Calculated properties

crystal  symmetry  functional  result
tetragonal cadmium magnesium zinc telluride (Cd$_{4}$Mg$_{3}$ZnTe$_{8}$)  I$\bar{4}$m2  PBEsol  theoretical density 5.085 g/cm^3; mean nearest-neighbour (NN) spacing 2.739 Å; cell length a 9.077 Å; unit cell dimension c 12.75 Å; avg. distance from Zn to its 4 NNs 2.664 Å; avg. distance from Mg to its 4 NNs 2.775 Å
hexagonal lanthanum yttrium chloride (LaYCl$_{6}$)  P$\bar{6}$  PBE  theoretical density 3.531 g/cm^3; mean nearest-neighbour (NN) spacing 2.877 Å; cell length a 7.548 Å; unit cell dimension c 4.198 Å; avg. distance from La to its 9 NNs 2.953 Å; avg. distance from Y to its 9 NNs 2.871 Å